Computed values

ZrTiSiGe (010) surface [Pm], 9.2 Å thin film / DFT (PBEsol) / density of states within about 0.2 eV of the Fermi level: 0.421 states/eV per atom
BaFeRhP₂ (100) surface [I4̄m2], 7.7 Å thin film / DFT (PBEsol) / density of states within about 0.2 eV of the Fermi level: 0.677 states/eV per atom / spin polarisation near the Fermi level: -22.46 % / largest spin moment on one atom: 1.361 μB
AgCu4Zn5 [P4/mmm] / optB88-vdW / density of states within about 0.2 eV of the Fermi level: 0.251 states/eV per atom
Sc₅Ag₄In (110) surface [P4/mmm], 4.8 Å thin film / HSEsol / density of states within about 0.2 eV of the Fermi level: 0.758 states/eV per atom
CoCuAl [P21/m], (100) surface, 11.5 Å film / DFT (LDA) / density of states within about 0.2 eV of the Fermi level: 1.012 states/eV per atom / spin polarisation near the Fermi level: -57.65 % / largest spin moment on one atom: 1.263 μB
TiCoNi₂Si₂ (100) surface [P2₁/m], 11.4 Å thin film / hybrid DFT (HSE06) / density of states within about 0.2 eV of the Fermi level: 0.486 states/eV per atom
IrRh₃ (110) surface [Pmmm], 8.8 Å thin film / DFT (PBEsol) (remark: doubtful) / density of states within about 0.2 eV of the Fermi level: 1.393 states/eV per atom
CaPdMnGe₂ [I4̄m2] / DFT (LDA) / density of states within about 0.2 eV of the Fermi level: 0.668 states/eV per atom / spin polarisation near the Fermi level: 1.87 % / largest spin moment on one atom: 2.910 μB
L21 ErAg₂In (110) surface, 7.3 Å thin film / DFT (r2SCAN) / density of states within about 0.2 eV of the Fermi level: 1.124 states/eV per atom / spin polarisation near the Fermi level: -54.17 % / largest spin moment on one atom: 2.782 μB
VTlF₂ (112̄0) surface [R3̄m], 8.2 Å thin film / hybrid DFT (HSE06) (remark: doubtful) / density of states within about 0.2 eV of the Fermi level: 0.145 states/eV per atom
BaCrS₂ [P4/nmm] / DFT (PBEsol) / density of states within about 0.2 eV of the Fermi level: 0.153 states/eV per atom / spin polarisation near the Fermi level: 56.71 % / largest spin moment on one atom: 3.206 μB
W₂Mo (110) surface [I4/mmm], 11.1 Å thin film / hybrid DFT (HSE06) / density of states within about 0.2 eV of the Fermi level: 0.562 states/eV per atom